First-principles data

| formula | space group | case | theory | lattice constant a [Å] | mean distance from the doped site to its 6 nearest neighbours [Å] | change in volume per atom [%] |
|---|---|---|---|---|---|---|
| rock-salt MgSe | Fm-3m | Ge substituting for Se, 1 in 27 | r²SCAN | 5.480 | 2.778 | 0.413 |